DFT results

atomic oxygen adsorbed on the clean (100) facet of Ni, surface coverage 1.04 /nm² / r2SCAN+rVV10 / net QTAIM charge of the adsorbate -1.03 e / adsorption-induced work function change 0.07 eV / magnitude of the net Hirshfeld spin moment on the adsorbate 0.15 μB
α-cristobalite SiO2(101) surface with 4.9 single silanol groups per nm², I atom (in HfI3; bonded to Hf; accepting an H bond from O; one of 3 alike) of the adsorbed product of the step O-H* + HfI4 → O-HfI3* + HI, at a coverage of 0.61/nm² / PBEsol ΔSCF on r2SCAN+rVV10 geometries (remark: its lab check passed, but had no case like this; the product may have lower forms) / I 3d5/2 BE (vs. E_vac of the adsorbate-free surface, one-point calibration to experiment) 625.33 eV
(01-12)-oriented InF3 surface, reaction In* + 3 F* + H(Me2amd)(g) → In vacancy + InF2(Me2amd)(g) + HF(g) (Me2amd = N,N'-dimethylacetamidinate) at a top In atom (originally bonded to 6 F), cell area 1.17 nm² / RPBE//r2SCAN+rVV10 (remark: r2SCAN+rVV10 missed its lab check on which materials etch) / total reaction energy per atom removed 2.82 eV
amorphous HfO2 surface bearing 6.7 OH groups per nm², reaction O-H* + Hf(NMe2)4 → O-Hf(NMe2)3* + HNMe2 (Hf(NMe2)4 = tetrakis(dimethylamido)hafnium) at a full inhibitor layer of 1,2,4-triazole (bound by triazole + OH* → C2H2N3* + H2O; 4.2 per nm²), supercell area of 1.19 nm² / HSE06-D3(BJ)//r2SCAN+rVV10 (remark: not checked against measurements; one patch of a glass that a learned potential made) / energy of the transition state with respect to the separated reactants 0.08 eV / reaction barrier from the adsorbed state 1.39 eV / increase in TS energy caused by the inhibitor, relative to the uninhibited surface, each at its best site 2.13 eV
BMe3 adsorbed on hydroxylated α-Al2O3(0001), with 15.3 bridging OH per nm², molecular adsorption, coverage 0.73 nm⁻² / RPBE-D3//r2SCAN+rVV10 (remark: not checked against measurements) / adsorption energy E_ads (negative = exothermic) -0.51 eV
amorphous In-Ga oxide (In:Ga = 1:1), O atom (neighbours Ga at 1.82 Å (which has 5 O), In at 2.04 Å (6 O), In at 2.13 Å (6 O)), defect-free, quenched sample 2, rearranged to a lower form, 1 eV broadening, energy scale calibrated to ZnO's measured peak / r2SCAN with a full core hole (remark: such values missed their lab check; a learned potential made the glass) / O K-edge absorption onset at a cross section of 0.25 Mb 532.14 eV / spectral centroid Ec of the oxygen K-edge absorption in the range 528 to 548 eV 538.52 eV / O K-edge XANES peak energy (peak 1 of 3) 534.6 eV / O K-edge absorption peak energy (2nd of 3 peaks) 538.3 eV / position of the 3rd of 3 oxygen K-edge X-ray absorption peaks 544.1 eV
the Σ5 (210)[001] symmetric tilt grain boundary in diamond-cubic Si / r2SCAN meta-GGA / r_max of interstitial sites (site centre to nearest nucleus) 2.53 Å
cleavage of the RhH(CO)3–CO bond in gas-phase RhH(CO)4 / PBE0-D3(BJ)//ωB97X-D3(BJ) (remark: not checked against measurements) / dissociation energy at 0 K 0.86 eV